DFT results

With DFT-r2SCAN, we obtain for HfAuZn₁₁ (space group C2/m) a Drude plasma frequency of 5.18 eV, a √⟨v_F²⟩ of 8.36 ×10⁵ m/s, an electrical resistivity times electron MFP of 16.6 ×10⁻¹⁶ Ω m², a lowest Drude plasma frequency of 4.38 eV, a plasma frequency along the direction where it is highest of 6.27 eV and a ρ0λ along the best axis of 11.6 ×10⁻¹⁶ Ω m².